formula & symmetry & case & functional & result \\
\hline
PdIrLaSb$_2$ & P4/nmm & Mössbauer signal from 121Sb nuclei & r2SCAN & average isomer shift relative to InSb 1.97 mm/s \\
MnNi2Cu & I4/mmm & - & r2SCAN & ΔH$_f$ -0.10 eV per atom \\
GaZn$_2$Cu & Pmmn & - & r2SCAN & d$_{NN}$(Cu–Zn) 2.56 Å; d$_{NN}$(Cu–Ga) 2.66 Å \\
SrBa$_2$Si$_6$O$_{12}$N$_2$ & P$\bar{3}$ & - & r2SCAN & elastic constant C$_{15}$ -9.3 GPa \\